Calculated properties

Task: estimate the HSE result for a regular Si-Si bond decorated with 2 Cl near the Si(001)/nitrided SiO2 interface (1.2 Å into the Si from interface 1) (remark: one site in one model; the passivant doesn't stay bonded at the defect; the defect moves or rebonds away from this site; this method missed its lab check).
Answer: transition level above valence band of Si (0/-2) 1.11 eV

Task: estimate the HSE06 on r²SCAN geometries result for an O atom (bonded to 3 In and 1 Ga at 1.95 to 2.20 Å) in amorphous indium gallium zinc oxide with an atomic ratio of In:Ga:Zn = 10:1:1 (defect-free, quenched sample 6) (remark: such values missed their lab check; a learned potential made the glass).
Answer: quadrupole coupling C_Q of ¹⁷O 3.56 MHz

Q: What does r²SCAN give for an ideal bcc Mo crystal (pulled normal to (431) at 0 K with the lateral lattice held and no shear, in its smallest cell, which allows no slip)?
A: The mean lateral stress (at the highest normal stress, tension positive) is 27.6 GPa.

Q: What does RPBE ΔSCF on r²SCAN+rVV10 geometries give for a C atom (bonded to O and 2 C, and to Ru of the surface; one of 2 alike) of intact adsorbed hexafluoroacetylacetone (enol) on bare RuAl(110) (coverage 1.00 per nm²) (remark: not checked against measurements)?
A: The core-level C 1s binding-energy shift (relative to C bonded to O and 2 C in gaseous Hhfac, a mean over 2 such atoms, after adding the adsorbate-free surface's work function) is -3.73 eV.

Task: estimate the RPBE result for Hf migration along the Ti-terminated Cu(111)/TiN(111) coincidence interface (matched at 4:3 surface cells, rotated by 30°, TiN strained by -2.4% and -2.4%) (remark: the same calculation in r2SCAN missed its lab check; an idealized interface).
Answer: segregation energy from its most stable site in bulk Cu (negative if bound) -0.13 eV

Q: What does PBEsol on HSE06 geometries give for La on Hf's site next to a vacancy of O in HfSiO4 [I41/amd] (charge 0, spin 1/2, about Cs symmetry, nucleus: Hf with 7 O at 2.04 to 2.25 Å, 3.16 Å from the atom with the most spin) (remark: this charge is never the stable one)?
A: The net spin on the atom (in its Voronoi cell) is 0.048 electrons.

Task: estimate the BEEF-vdW on rescaled rev-vdW-DF2 geometries result for subsurface interstitial N beneath the Mo/Si-terminated tetragonal MoSi2(110) surface (the most weakly bound atom of an adsorbed layer of 5.6 N atoms/nm² (3 per cell), with the others left on the surface, most stable site 2.15 to 4.3 Å deep) (remark: the same calculation in rev-vdW-DF2 missed its lab check on pure metals).
Answer: energy relative to N on the surface 2.91 eV

Task: estimate the HSE result for Si substituting for Hf next to an O vacancy (Si_Hf–V_O) in hafnium oxide [Pca21] (charge +1, spin 1/2, on the O site with 4 Hf at a mean 2.18 Å, about C1 symmetry, nucleus: Hf with 6 O at 2.02 to 2.26 Å, with the most spin) (remark: hardly checked against measurements for such a metal; the electron may be partly the host's own; the orbital term is left out, and may be large; the isotropic part lacks core polarization).
Answer: isotropic ¹⁷⁷Hf hyperfine coupling a 156 MHz and axial ¹⁷⁷Hf hyperfine coupling b (A∥ = a + 2b) 12.0 MHz

Task: estimate the r²SCAN+rVV10 result for the etch step *SH + *SH → *S + H2S(g) (H2S forming from SH and a neighbouring SH; once the site has reacted with 2 HF) on clean zincblende ZnS(110) (1.22 nm² cell) (remark: the saddle covers only a later part of the step; the saddle may be that of another motion).
Answer: S-H distance at the transition state (a bond that the reaction forms) 1.40 Å, S-H distance at the transition state (a bond that the reaction breaks) 2.16 Å, S-Zn distance at the transition state (a bond that the reaction breaks, shortest of 3) 2.45 Å, S-Zn distance at the transition state (a bond that the reaction breaks, longest of 3) 3.62 Å and lower bound on the transition state's imaginary frequency 45 cm-1

Q: What does r²SCAN + T-matrix and Boltzmann transport give for Zr substituting for B (Zr_B) in boron nitride [F-43m] (neutral, 1 unpaired electron, 1e20 defects/cm³, 300 K, relaxation-time approximation) (remark: this method missed its lab check; leaves out scattering by the defect's spin or reorientation; the force constants are rough)?
A: The phonon frequency (below which 50% of the heat is carried) is 12 THz and the phonon mean free path (below which 50% of the heat is carried) is 74 nm.

Task: estimate the harmonic transition-state theory on optB88-vdW//rev-vdW-DF2 result for the reaction Al(C2H5)(acac)* → Al(acac)* + C2H5* on Al-terminated Ni2Al3(10-11) (acac: acetylacetonate) (remark: the same calculation in rev-vdW-DF2 missed its lab check on barriers; the saddle has no imaginary mode on a rigid slab).
Answer: log10 of the forward rate constant in s⁻¹ (200 °C) 2.6, log10 of the forward rate constant in s⁻¹ (300 °C) 4.1, log10 of the forward rate constant in s⁻¹ (400 °C) 5.2 and log10 of the backward rate constant in s⁻¹ (300 °C, per site at unit coverages) 6.1

Task: estimate the RPBE//rev-vdW-DF2 result for the SiHCl3* → SiHCl2* + Cl* step on Si-terminated TaSi2(10-12) at a CH3 precoverage of 7.9 nm⁻² (1.53 nm² cell) (remark: the surface itself rearranges; the layer rearranges into a higher form than its reference, and a lower one may exist; an adsorbed state may be short-lived; the layer has a lower arrangement that the search missed; the barrier may be too high, as the path starts above the reactants' lowest state; the barrier may be too low, as DFT didn't follow the whole path).
Answer: reverse activation barrier from the separately adsorbed products 1.07 eV